Simulation summary

We ran hybrid DFT (HSE06) on Al substituting for Ge in CoNi3GeSi3 (R3) (1 in 4) and found that its density of states within about 0.4 eV of the Fermi energy is 0.201 states/eV per atom. When Ag substituting for Rh in TaNbMoRh (F-43m) (1 in 8) is calculated with DFT (r2SCAN), the density of states within about 0.4 eV of the Fermi energy is 0.816 states/eV per atom. We ran hybrid DFT (HSE06) on an Au atom occupying a Ti lattice site in ZnTi<sub>2</sub>N MAX phase (1 in every 16 substituted) and found that its density of states within about 0.4 eV of the Fermi energy is 0.355 states/eV per atom. When a neutral vacancy on the Rh sublattice in InZnRhZr (F-43m) (32-atom simulation cell) is calculated with r²SCAN+SOC, the density of states within about 0.4 eV of the Fermi energy is 0.389 states/eV per atom. When a neutral vacancy on the Ba sublattice in Zn<sub>3</sub>Au<sub>4</sub>MgBa<sub>2</sub> (P-4m2) (30-atom simulation cell) is calculated with r²SCAN+D3(BJ), the density of states within about 0.4 eV of the Fermi energy is 0.446 states/eV per atom. We ran r²SCAN+D3(BJ) on Sc substituting for Ta in TaS2 (R-3m) (25% Sc) and found that its density of states within about 0.4 eV of the Fermi energy is 0.305 states/eV per atom. We ran vdW-DF-cx on ReMoS<sub>2</sub>Te<sub>2</sub> (Cm) and found that its density of states within about 0.4 eV of the Fermi energy is 0.250 states/eV per atom. When Pb<sub>8</sub>Ru (P-62m) is calculated with HISS, the density of states within about 0.4 eV of the Fermi energy is 0.379 states/eV per atom.